{"formula": "the reaction Mo(N(CH3)2)2N* → Mo(N(CH3)2)N* + N(CH3)2* on Mo/N-terminated β-Mo2N(001)", "xc": "r2SCAN+rVV10//rev-vdW-DF2", "remark": "the same calculation in rev-vdW-DF2 missed its lab check", "activation barrier from the adsorbed reactant [eV]": 1.61}
{"formula": "the reaction RuOF* → RuF* + O* on Ru(0001) precovered with 3.9 O per nm²", "case": "1.02 nm² cell", "xc": "optB88-vdW//rev-vdW-DF2", "remark": "the same calculation in rev-vdW-DF2 missed its lab check on clean surfaces' barriers", "activation barrier from the adsorbed reactant [eV]": 0.34, "reverse activation barrier from the separately adsorbed products [eV]": 0.53, "energy of the transition state less that on the clean surface, both relative to the gas [eV]": 0.76}
{"formula": "the reaction Ni(cyclo[CCHCHCHCH])(Cp)* → Ni(Cp)* + cyclo[CCHCHCHCH]* on Si-terminated NiSi2(111)", "xc": "optB88-vdW//rev-vdW-DF2", "remark": "the same calculation in rev-vdW-DF2 missed its lab check", "activation barrier from the adsorbed reactant [eV]": 0.25}
{"formula": "the reaction SiClCH3* → SiCH3* + Cl* on Si-terminated MnP-type RhSi(011) (axes b < a < c)", "xc": "optB88-vdW//rev-vdW-DF2", "remark": "the same calculation in rev-vdW-DF2 missed its lab check", "activation barrier from the adsorbed reactant [eV]": 0.26}
{"formula": "SiHCl3* dissociation to SiHCl2* + Cl* over the hexagonal MoSi2(10-11) surface with Si termination", "xc": "rev-vdW-DF2", "remark": "this method missed its lab check; the saddle is mainly another motion than the bond's breaking; further bonds break past the saddle", "activation barrier from the adsorbed reactant [eV]": 0.35, "energy of the transition state relative to the gas-phase reactant [eV]": -0.06}
{"formula": "MoF* dissociation to Mo* and F* on the Mo(110) surface", "xc": "rev-vdW-DF2", "remark": "this method missed its lab check", "activation barrier from the adsorbed reactant [eV]": 0.58}
{"formula": "*SiH3Br → *SiH3 + *Br on Mo5Si3(110) (Si-terminated)", "xc": "rev-vdW-DF2", "remark": "this method missed its lab check; the barrier may be too low, as DFT didn't follow the whole path; it probably has a faster way to split", "activation barrier from the adsorbed reactant [eV]": 0.53, "energy of the transition state relative to the gas-phase reactant [eV]": -0.82}
{"formula": "cyclo[CCCHCHCH]* → cyclo[CCCCHCH]* + H* on Al/Ir-terminated IrAl(110)", "xc": "RPBE//rev-vdW-DF2", "activation barrier from the adsorbed reactant [eV]": 1.93}
{"formula": "surface decomposition of CH3CHCH2* to CH2CHCH2* + H* on the Al termination of θ-CuAl2(001)", "xc": "r2SCAN+rVV10//rev-vdW-DF2", "remark": "the same calculation in rev-vdW-DF2 missed its lab check", "activation barrier from the adsorbed reactant [eV]": 1.60, "energy of the transition state relative to the gas-phase reactant [eV]": 0.29}
{"formula": "Ir(211): P2* → 2 P*", "xc": "RPBE//rev-vdW-DF2", "remark": "a pose with a barely broken bond is lower", "activation barrier from the adsorbed reactant [eV]": 0.02}
{"formula": "bond cleavage in TaCl2* yielding TaCl* + Cl* on ε-TaN(10-11) terminated by N atoms", "xc": "rev-vdW-DF2", "remark": "this method missed its lab check", "activation barrier from the adsorbed reactant [eV]": 0.22}
{"formula": "Al(CH3CH(CH2)CH3)F_ads → Al(CH3CH(CH2)CH3)_ads + F_ads on Al3Ta(110) (Al termination)", "xc": "RPBE//rev-vdW-DF2", "remark": "the top lies below the separated reactants or products", "activation barrier from the adsorbed reactant [eV]": 0.51}
{"formula": "CHCHCH_ad → CHCHC_ad + H_ad on δ-Ni2Si (100) (Ni-terminated, axes b < a < c)", "xc": "rev-vdW-DF2", "remark": "this method missed its lab check", "activation barrier from the adsorbed reactant [eV]": 0.65}
{"formula": "the reaction CCCCC* → CCCC* + C* on Si-terminated Mo3Si(110)", "xc": "r2SCAN+rVV10//rev-vdW-DF2", "remark": "the same calculation in rev-vdW-DF2 missed its lab check; the barrier may be far too high, as the path may not begin at the reactant's lowest pose", "activation barrier from the adsorbed reactant [eV]": 1.58}
{"formula": "reaction W(cyclo[CCHCHCHCHCH])(C6H6)* → W(C6H6)* + cyclo[CCHCHCHCHCH]* on Si-terminated tetragonal WSi2(112)", "xc": "RPBE//rev-vdW-DF2", "activation barrier from the adsorbed reactant [eV]": 0.05}
{"formula": "Al(CH3CH(CH2)CH3)2(Cp)* → Al(CH3CH(CH2)CH3)(Cp)* + CH3CH(CH2)CH3* on the Al/Ni-terminated NiAl(110) surface", "xc": "optB88-vdW//rev-vdW-DF2", "remark": "the same calculation in rev-vdW-DF2 missed its lab check; the saddle has no imaginary mode on a rigid slab", "activation barrier from the adsorbed reactant [eV]": 0.06, "energy of the transition state relative to the gas-phase reactant [eV]": -1.15}
{"formula": "the reaction SiHCl2* → SiCl2* + H* on Cu(111)", "xc": "rev-vdW-DF2", "remark": "this method missed its lab check", "activation barrier from the adsorbed reactant [eV]": 0.23}
{"formula": "reaction WO(Cp)* → W(Cp)* + O* on W(110)", "xc": "optB88-vdW//rev-vdW-DF2", "remark": "the same calculation in rev-vdW-DF2 missed its lab check; the barrier may be too low, as DFT didn't follow the whole path", "activation barrier from the adsorbed reactant [eV]": 0.82}
{"formula": "elementary step CH2CHCHO* + * → CH2CHCO* + H* on Rh(111)", "xc": "rev-vdW-DF2", "remark": "this method missed its lab check", "activation barrier from the adsorbed reactant [eV]": 0.30, "energy of the transition state relative to the gas-phase reactant [eV]": -1.83}
{"formula": "dissociation step *CH3C(O)NCH → *CH3C(O)N + *CH on the (111) facet of Ni", "xc": "rev-vdW-DF2", "remark": "this method missed its lab check", "activation barrier from the adsorbed reactant [eV]": 0.94}
{"formula": "dissociation of adsorbed NH into adsorbed H and N atoms on the Si-terminated (021) surface of C49-TiSi2 (lattice constants a < c < b)", "xc": "RPBE//rev-vdW-DF2", "activation barrier from the adsorbed reactant [eV]": 1.36}
{"formula": "CH3OH(ads) → CH2OH(ads) + H(ads) on NiSi(111) with mixed Ni/Si termination", "xc": "optB88-vdW//rev-vdW-DF2", "remark": "the same calculation in rev-vdW-DF2 missed its lab check", "activation barrier from the adsorbed reactant [eV]": 1.67, "energy of the transition state relative to the gas-phase reactant [eV]": 0.83}
{"formula": "cyclo[C(CC)CCHCHCH]* → CCHCHCHCCC* on the Al/Co-terminated (110) surface of CoAl", "xc": "r2SCAN+rVV10//rev-vdW-DF2", "remark": "the same calculation in rev-vdW-DF2 missed its lab check; the slab's lower magnetic state isn't used", "activation barrier from the adsorbed reactant [eV]": 0.93}
{"formula": "bond scission of adsorbed Ti(CH2)Cl3 that gives TiCl3* and CH2* on the Al-terminated (110) surface of Al3Ti", "xc": "rev-vdW-DF2", "remark": "this method missed its lab check", "activation barrier from the adsorbed reactant [eV]": 0.70}